DFT results

crystal  system  functional  remark  result
neutral Li atom interacting with a neutral Cs atom in vacuum  lowest electronic state found, spin-unrestricted  scalar-relativistic ωB97M-V  unlike r2SCAN's  net number of unpaired electrons at 1.3 Å 0.00; net number of unpaired electrons at 1.4 Å 0.00; net number of unpaired electrons at 1.5 Å 0.00; net number of unpaired electrons at 1.6 Å 0.00; net number of unpaired electrons at 1.8 Å 0.00; net number of unpaired electrons at 2 Å 0.00
the gas-phase reaction ZrCl3(OSiH3) → ZrCl2(OSiH3) + Cl  -  ωB97M-V//PBE0-D3(BJ)  not checked against measurements  bond dissociation enthalpy (BDE) at 298 K 483.6 kJ mol⁻¹; Gibbs free energy of reaction at 298 K and 1 bar 436 kJ mol⁻¹; Gibbs free energy of reaction at 500 K and 1 bar 404 kJ mol⁻¹; Gibbs free energy of reaction at 700 K and 1 bar 372 kJ mol⁻¹
In-Ga-Zn oxide (amorphous, 1:3:2 metal atomic ratio)  Ga atom (with a share of the trapped electrons; neighbours O at 1.92, 1.93 and 2.01 Å; nearest metal Zn at 2.44 Å; 1.61 Å from the defect) at an O vacancy (charge 0; the missing O was bonded to 1 Ga and 3 Zn; nearest metals Zn at 1.4 Å, Ga at 1.6 Å, Zn at 2.0 Å, Zn at 2.0 Å and Ga at 3.1 Å)  r²SCAN ΔSCF  not checked against measurements; a learned potential made the glass  ΔBE(Ga 2p) relative to the Ga mean in the defect-free film -0.20 eV
adsorbate-free Ru(0001)  band of the antisymmetric Ru-N stretch of NH bonded to N and two Ru (mixed with the skeletal bend at NH bonded to N and two Ru; one mode per cell) at the reacting site after the step N2H4 → NHNH2* + H* (N2H4 dissociates at a bond to H), 1.0 nm² cell  r²SCAN+rVV10  such values missed their lab check in r2SCAN+rVV10; the product may have lower forms  harmonic wavenumber 358 cm^-1; harmonic wavenumber after deuteration (H → D) 322 cm^-1